Crystal; System; Theory; Remark; ΔBE (Zr 3d, same atom, with defect minus without) [eV]
orthorhombic Hf0.5Zr0.5O2(100)/amorphous SiO2 stack; "Zr atom (bonded to 1 H at 1.99 Å and 7 O at 2.07 to 2.44 Å; bonded to the added H; 3.6 Å into the orthorhombic Hf0.5Zr0.5O2 from the interface) at interstitial H (charge -1; 3.4 Å into the orthorhombic Hf0.5Zr0.5O2 from the interface) in a stack"; r²SCAN ΔSCF on HSE06 geometries; "atoms' shifts narrowly missed their lab check; one small model of the interface; the alloy is an ordered stand-in"; -0.58